First-principles data

Within SevenNet-l3i5 (machine-learned potential), ordered Sn₀.₇₅Si₀.₂₅C (space group P4̄3m) (+0.8% isotropic strain within the (001) plane) is found to have a total energy per atom referenced to zero strain of 1.087 meV/atom and an average of the two in-plane principal stresses (tension taken as positive) of 1.470 GPa.
chalcopyrite CuInSe2 (space group I-42d) (-0.5% biaxial strain in the (110) plane) was studied in PET-OMAD-S (machine-learned potential), where its total energy per atom referenced to zero strain equals 0.353 meV/atom and its average of the two in-plane principal stresses (tension taken as positive) equals -0.472 GPa.
Within PET-MAD-S 1.6 (machine-learned potential), RhCuAl2 (space group P4mm) (-1% biaxial strain in the (001) plane) is found to have a total energy per atom referenced to zero strain of 1.756 meV/atom and an average of the two in-plane principal stresses (tension taken as positive) of -2.070 GPa.
ordered MgSi₀.₅Ge₀.₅N₂ (space group Pc) (under biaxial strain of +1.5% in the (010) plane, other dimensions fixed) was studied in PBE+D3, where its total energy per atom referenced to zero strain equals 5.797 meV/atom and its average of the two in-plane principal stresses (tension taken as positive) equals 5.176 GPa.
Within non-SCC DFTB (tight binding), O₂Si (space group C2) (-1% isotropic strain within the (001) plane) is found to have a total energy per atom referenced to zero strain of 1.184 meV/atom and an average of the two in-plane principal stresses (tension taken as positive) of -1.180 GPa.
zeta phase FeZn₁₃ (+1.6% isotropic strain within the (001) plane) was studied in DFT-PBEsol (remark: doubtful), where its total energy per atom referenced to zero strain equals 3.836 meV/atom.
ordered Si₀.₅Ge₀.₅ (space group Cm) (+3.6% isotropic strain within the (001) plane) was studied in GFN1-xTB (tight binding), where its total energy per atom referenced to zero strain equals 23.33 meV/atom and its average of the two in-plane principal stresses (tension taken as positive) equals 4.279 GPa.
Within DFT-PBE, AlO₄Ta (space group Cmmm) (+2% isotropic strain within the (100) plane) is found to have a total energy per atom referenced to zero strain of 13.57 meV/atom and an average of the two in-plane principal stresses (tension taken as positive) of 10.16 GPa.